Simulation summary

With r2SCAN + Landauer transport, we obtain for the hcp Ru(0001) / about 10 Å of melt-quenched TaN / fcc Cu(111) junction (the lowest in energy of 3 small samples, listed from the bottom up, matched at 12:13 surface cells, strained by up to 1.4%, each crystal's close-packed rows turned from the last one's by 16°) (remark: this method missed its lab check on sharp joins of pure metals; a learned potential made the glass) a RA of 4.76 fΩ m², an average probability that an electron coming from the lower Ru is reflected of 89.5 %, a mean electron reflectivity seen from the upper Cu of 83.6 % and a Landauer G/A of 0.1817 ×10¹⁵ S/m².

With PBEsol + Landauer transport, we obtain for the bcc W(001) / 4 atomic planes of rock-salt TiN(001) / bcc W(001) junction (layers bottom-up, max. strain 2.9%, close-packed directions parallel) (remark: the same calculation in r2SCAN missed its lab check on sharp joins of pure metals; an idealized interface) a RA of 6.03 fΩ m², a 1 − T̄ (T̄ = mean electron transmission probability) of 86.3 % and a Landauer G/A of 0.1430 ×10¹⁵ S/m².

With PBEsol + SOC + Landauer transport, we obtain for the Σ7 (111) twist grain boundary in fcc Au (remark: the same calculation in r2SCAN missed its lab check) a RA of 0.165 fΩ m², a 1 − T̄ (T̄ = mean electron transmission probability) of 12.2 % and a Landauer G/A of 0.7358 ×10¹⁵ S/m².

With PBEsol + Landauer transport, we obtain for the fcc Ag Σ13(431)/[-111] STGB (remark: the same calculation in r2SCAN missed its lab check) a RA of 0.145 fΩ m², a 1 − T̄ (T̄ = mean electron transmission probability) of 11.4 % and a Landauer G/A of 0.7889 ×10¹⁵ S/m².